Calculated properties

| formula | symmetry | theory | result |
|---|---|---|---|
| Al2 Mn1 | No. 15 | r²SCAN | mean Bader charge (Mn) -0.89 e; mean Bader charge (Al) 0.45 e |
| F6 Na1 Rb4 | No. 167 | r²SCAN | mean spins with what they induce (F) 0.17 μB |
| Br1 Hg1 In1 Se1 | No. 156 | r2SCAN+rVV10 | formation energy -0.57 eV/atom |
| CaPt4P6 | C2/c | HSE06 | computed least direct gap 0.86 eV; computed band gap with spin-orbit coupling 0.72 eV; computed least direct gap with spin-orbit coupling 0.89 eV |